Computed values

r²SCAN+rVV10 run on a-As14Te54S32 (remark: a learned potential made the glass; its conductivities tend to be high) finished: minimum thermal conductivity κ_min at 300 K from the Cahill model = 0.26 W/mK, Cahill-Pohl lower limit to the thermal conductivity at high T = 0.27 W/mK, longitudinal wave velocity = 2.30 km/s, shear wave velocity = 1.24 km/s